Calculated properties

HSE06 gives monoclinic Cd3Zn3S2Te4 in Cm, No. 8 a volume of 28.7 Å³ per atom.
GFN1-xTB (tight binding) gives orthorhombic ordered In0.25Ga0.75N in Pmm2, No. 25 (at 16 gigapascals) a volume of 12.2 Å³ per atom.
LDA gives Sc2Se3 in Pnma a volume of 19.8 Å³ per atom.
vdW-DF gives orthorhombic LuFBr2 in Immm, No. 71 a volume of 29.9 Å³ per atom.